clinoenstatite-type GeMgO<sub>3</sub> | r2SCAN+D3(BJ) (remark: doubtful: it includes the strain energy of another functional's geometry) | formation energy -2.39 eV per atom; vs experiment: GeMgO3 (phase not stated): formation enthalpy -1208.3 kJ/mol, or -2.5046 eV/atom (298 K)
Hf2Mo in P-3m1 | BEEF-vdW | formation energy 0.03 eV per atom
HgIn2Te2Se2 in P2 | optB88-vdW | formation energy -0.35 eV per atom
AuLa<sub>2</sub>Pt in Amm2 | PET-MAD-S 1.6 (machine-learned potential) | formation energy -1.07 eV per atom
Br<sub>3</sub>CdCl<sub>3</sub>RbSb in P1 | optB88-vdW (remark: doubtful: it includes the strain energy of another functional's geometry) | formation energy -1.32 eV per atom
Cl<sub>2</sub>IK in P6<sub>3</sub>/mmc | HSE06 | formation energy -1.19 eV per atom
BaCa3Te4 in P4/mmm | r2SCAN | formation energy -1.92 eV per atom
Sc2S2Te in P-3m1 | LDA | formation energy -1.74 eV per atom
T′-CuLa<sub>2</sub>O<sub>4</sub> | RPA@r2SCAN | formation energy -2.79 eV per atom
Ge<sub>2</sub>LaPtSi in I4mm | HSE06 (remark: doubtful: it includes the strain energy of another functional's geometry) | formation energy -0.88 eV per atom
FrCsIn2S4 in C2 | vdW-DF-cx (remark: doubtful: it includes the strain energy of another functional's geometry) | formation energy -1.01 eV per atom
ordered W<sub>0.5</sub>Mo<sub>0.5</sub>Si<sub>2</sub> in P4/nmm | HSE06 | formation energy -0.46 eV per atom
Ga<sub>3</sub>Mg<sub>3</sub>O<sub>14</sub>Si<sub>2</sub>Ta in P321 | r2SCAN | formation energy -2.67 eV per atom
CsLaSTe in R3m | TM | formation energy -1.75 eV per atom
AuZn<sub>4</sub>Zr in P6/mmm | AM05 | formation energy -0.27 eV per atom
Sr2Ir3Rh in R-3m | PBEsol | formation energy -0.23 eV per atom
F<sub>6</sub>SnZr in Fm-3m | HSE06 | formation energy -3.31 eV per atom
NiRh3Al8 in Pm-3m | HSE06 | formation energy -0.73 eV per atom
LaZnGe in P6/mmm | vdW-DF-C09 (remark: doubtful: it includes the strain energy of another functional's geometry) | formation energy -0.53 eV per atom
AsCa<sub>4</sub>OSb in I4mm | vdW-DF | formation energy -1.88 eV per atom
Hf<sub>2</sub>NbSe<sub>6</sub> in R-3 | LDA | formation energy -1.14 eV per atom
ordered CdSe<sub>0.5</sub>Te<sub>0.5</sub> in Pmmn | PET-OMAD-S (machine-learned potential) | formation energy -0.35 eV per atom
AgBr<sub>6</sub>LiSn<sub>2</sub> in R3 | r2SCAN+D3(BJ)-ATM | formation energy -1.07 eV per atom
Lu2TaNbO8 in I-4 | N12 (remark: doubtful: it includes the strain energy of another functional's geometry) | formation energy -3.16 eV per atom